Compound  Symmetry  Theory  Result  measured
trigonal TaPb4Se2  P3m1  r2SCAN+rVV10  density 10.33 g/cm³; energy above competing phases 18 meV/atom; cohesive energy 4.16 eV/atom; states at Fermi level 0.40 per eV per atom  -
tetragonal AgGaSiSe4  I-4  r²SCAN  density 4.98 g/cm³; energy above competing phases 2 meV/atom; cohesive energy 3.46 eV/atom  AgGaSiSe4 (orthorhombic): density 5.003 g/cm³ (180 K, calculated from X-ray cell)
double perovskite strontium aluminum tantalate  -  r2SCAN+rVV10  density 6.79 g/cm³; energy above competing phases -71 meV/atom; cohesive energy 6.75 eV/atom  -
orthorhombic Zn7Ga2H2Te9  Amm2  r²SCAN  density 5.22 g/cm³; energy above competing phases 37 meV/atom; cohesive energy 2.50 eV/atom  -
rhombohedral PbBi2CdO6  R-3  vdW-DF3-opt2  density 8.69 g/cm³  -
orthorhombic FeCo2P6  Pnnm  r²SCAN  density 5.17 g/cm³; energy above competing phases 30 meV/atom; cohesive energy 4.30 eV/atom  -
monoclinic BeP  C2/m  r²SCAN  density 2.23 g/cm³; cohesive energy 3.88 eV/atom  -
LiAlSnTe4  I-4  r2SCAN+rVV10  density 4.76 g/cm³; energy above competing phases 27 meV/atom; cohesive energy 3.22 eV/atom  -
hexagonal BaCuSi  P63/mmc  r2SCAN+rVV10  density 5.12 g/cm³; energy above competing phases 69 meV/atom; cohesive energy 4.03 eV/atom; states at Fermi level 0.67 per eV per atom  -
tetragonal Co2NiBe5  P4/mmm  PBEsol  density 5.53 g/cm³; states at Fermi level 0.39 per eV per atom  -
Li7Mn2O6F3  R-3  r2SCAN+U  density 3.53 g/cm³; energy above competing phases 1 meV/atom  -
triclinic ScTe2O5Cl  P-1  r2SCAN+rVV10  density 4.39 g/cm³; energy above competing phases 60 meV/atom; cohesive energy 4.60 eV/atom  -
LiCdBi  F-43m  r²SCAN  density 6.90 g/cm³; energy above competing phases 48 meV/atom; cohesive energy 1.94 eV/atom; states at Fermi level 0.02 per eV per atom  -
tetragonal CsBCl4  I41/amd  r2SCAN+rVV10  density 2.75 g/cm³; energy above competing phases 32 meV/atom; cohesive energy 3.68 eV/atom  -
orthorhombic LaCo2H6  Cmmm  r²SCAN  density 5.66 g/cm³; energy above competing phases 53 meV/atom; cohesive energy 3.41 eV/atom  -
trigonal CsGaCr2O8  P-3m1  r²SCAN  density 3.52 g/cm³; energy above competing phases 8 meV/atom; cohesive energy 4.74 eV/atom  -
Na2Zr(O2)3  P-62m  r²SCAN  density 3.09 g/cm³; energy above competing phases 341 meV/atom; cohesive energy 4.31 eV/atom  -
BaLa3SnSe3  Pm-3m  r2SCAN+rVV10  density 5.94 g/cm³; energy above competing phases 8 meV/atom; cohesive energy 5.28 eV/atom; states at Fermi level 0.33 per eV per atom  -
NaCl-type caesium iodide  -  r2SCAN+rVV10  density 3.82 g/cm³; energy above competing phases 41 meV/atom; cohesive energy 2.88 eV/atom  CsI (CsCl type, Pm-3m): density 4.51 g/cm³; CsI (Pm-3m): cohesive energy 534 kJ/mol (heats of formation)
BiAlSeCl4  I-4  r2SCAN+rVV10  density 3.82 g/cm³; energy above competing phases 5 meV/atom; cohesive energy 3.44 eV/atom  -
PtZrSe4  P2/c  r2SCAN+rVV10  density 7.01 g/cm³; energy above competing phases 82 meV/atom; cohesive energy 4.74 eV/atom  -
trigonal CsGaF3  P-3m1  r²SCAN  density 3.66 g/cm³; cohesive energy 4.01 eV/atom  -
Ca2AuPb  P4/mmm  r²SCAN  density 7.61 g/cm³; energy above competing phases -3 meV/atom; cohesive energy 3.36 eV/atom; states at Fermi level 0.41 per eV per atom  -
BaPbF6  P1  r2SCAN+rVV10  density 6.34 g/cm³; energy above competing phases 29 meV/atom; cohesive energy 4.31 eV/atom  -
cubic LiPtCd2  Fm-3m  r²SCAN  density 10.37 g/cm³; energy above competing phases -46 meV/atom; cohesive energy 2.82 eV/atom; states at Fermi level 0.31 per eV per atom  -
tetragonal CaBe2Ge2  I4/mmm  r²SCAN  density 4.22 g/cm³; cohesive energy 3.78 eV/atom; states at Fermi level 0.202 per eV per atom  CaBe2Ge2 (CaBe2Ge2 type, P4/nmm): density 4.21 g/cm³ (X-ray diffraction)
orthorhombic RbCdAs3O6  Pbcm  r²SCAN  density 4.01 g/cm³; energy above competing phases 40 meV/atom; cohesive energy 3.89 eV/atom  -
La7CoI12  P-1  r²SCAN  density 4.98 g/cm³; energy above competing phases 1 meV/atom; cohesive energy 3.89 eV/atom  -
hexagonal NbMnGe  P-62m  r²SCAN  density 7.93 g/cm³; energy above competing phases -58 meV/atom; cohesive energy 4.95 eV/atom; states at Fermi level 0.57 per eV per atom  -
trigonal BaPbTeO6  P312  r²SCAN  density 6.29 g/cm³; energy above competing phases -27 meV/atom; cohesive energy 4.33 eV/atom  -
monoclinic ScGaO3  C2/m  r²SCAN  density 4.59 g/cm³; energy above competing phases 0 meV/atom; cohesive energy 6.05 eV/atom  -
PtAu4  I4/m  r²SCAN  density 19.18 g/cm³; energy above competing phases 27 meV/atom; cohesive energy 3.82 eV/atom; states at Fermi level 0.30 per eV per atom  -